Computed values

Crystal; Symmetry; System; Method; Remark; Result
rutile TiO2; P42/mnm; Mg on Ti's site next to Mg on Ti's site, charge -1, spin 1/2, about C1 symmetry, nucleus: O with 3 Ti at 1.90 to 2.01 Å, 2.53 Å from the atom with the most spin; HSE06; this charge is never the stable one; "¹⁷O isotropic hyperfine coupling constant -2.84 MHz; ¹⁷O dipolar hyperfine coupling T (A∥ = a_iso + 2T) -2.17 MHz; Voronoi spin population of the atom 0.010 electrons; p-projected spin magnetization within the atom's PAW sphere 0.010 electrons"
monoclinic ZrO2; P21/c; Y on Zr's site next to interstitial H, charge +1, spin 1/2, about C1 symmetry, nucleus: O with 2 Zr at 2.08 to 2.13 Å, 1 O at 2.31 Å and 1 Y at 2.47 Å, with the most spin; r²SCAN on HSE06 geometries; "a lower, rearranged state exists; in a test radical the isotropic part was over 25% off the all-electron value"; "¹⁷O isotropic hyperfine coupling constant -77.8 MHz; ¹⁷O dipolar hyperfine coupling T (A∥ = a_iso + 2T) -75.5 MHz"
alpha-aluminum oxide; R-3c; Au(Al), charge 0, spin 1, about C3 symmetry, nucleus: O with 3 Al at 1.84 to 2.00 Å and 1 Au at 2.16 Å, 2.16 Å from the atom with the most spin, mean of 3 alike; r²SCAN on HSE06 geometries; in a test radical the isotropic part was over 25% off the all-electron value; "¹⁷O isotropic hyperfine coupling constant -39.6 MHz; ¹⁷O dipolar hyperfine coupling T (A∥ = a_iso + 2T) -15.1 MHz"
monoclinic hafnia; P2_1/c; Ir(Hf), charge 0, spin 1/2, about C1 symmetry, nucleus: O with 1 Ir at 1.97 Å and 2 Hf at 2.07 to 2.09 Å, 1.97 Å from the atom with the most spin; r²SCAN on HSE06 geometries; in a test radical the isotropic part was over 25% off the all-electron value; "¹⁷O isotropic hyperfine coupling constant -4.11 MHz; ¹⁷O dipolar hyperfine coupling T (A∥ = a_iso + 2T) -5.34 MHz"
A-type lanthana; -; Al(La)-Zr(La) associate, charge 0, spin 1/2, about Cs symmetry, nucleus: O with 1 Zr at 2.05 Å and 3 La at 2.40 to 2.46 Å, 2.05 Å from the atom with the most spin, mean of 2 alike; r²SCAN on HSE06 geometries; "this charge is never the stable one; in a test radical the isotropic part was over 25% off the all-electron value"; "¹⁷O isotropic hyperfine coupling constant -5.16 MHz; ¹⁷O dipolar hyperfine coupling T (A∥ = a_iso + 2T) -4.68 MHz"
zirconium silicate (ZrSiO4); I4_1/amd; La(Zr)-H(i) associate, charge +2, spin 1, about C1 symmetry, nucleus: O with 1 Si at 1.66 Å and 2 Zr at 2.23 to 2.31 Å, 7.93 Å from the atom with the most spin; HSE06; the defect's images may have set the spin's place; "¹⁷O isotropic hyperfine coupling constant -29.9 MHz; ¹⁷O dipolar hyperfine coupling T (A∥ = a_iso + 2T) -33.3 MHz; ¹⁷O quadrupole coupling constant -5.05 MHz; EFG asymmetry parameter η 0.89; Voronoi spin population of the atom 0.402 electrons; local s-channel spin population (PAW-sphere projection) 0.010 electrons"
cubic yttria; -; Ge(Y)-Zr(Y) associate, charge +1, spin 1/2, on the Y site with 6 O at a mean 2.28 Å and the Y site with 6 O at a mean 2.28 Å, about C1 symmetry, nucleus: O with 1 Ge at 1.90 Å and 3 Y at 2.37 to 2.52 Å, 1.9 Å from the atom with the most spin; r²SCAN on HSE06 geometries; "this charge is never the stable one; in a test radical the isotropic part was over 25% off the all-electron value"; "¹⁷O isotropic hyperfine coupling constant -86.9 MHz; ¹⁷O dipolar hyperfine coupling T (A∥ = a_iso + 2T) -19.8 MHz"
tetragonal SrTiO3; I4/mcm; vanadium (V, which isn't a vacancy) on Ti's site, charge 0, spin 1/2, about C1 symmetry, nucleus: O with 2 Ti at 1.90 to 2.00 Å and 2 Sr at 2.69 to 2.72 Å, 4.29 Å from the atom with the most spin, mean of 2 alike; DD-PBE0 on HSE06 geometries; some of the distortion may be the host's own; "¹⁷O isotropic hyperfine coupling constant -0.23 MHz; ¹⁷O dipolar hyperfine coupling T (A∥ = a_iso + 2T) -0.55 MHz; ¹⁷O quadrupole coupling constant -1.04 MHz; Voronoi spin population of the atom 0.003 electrons"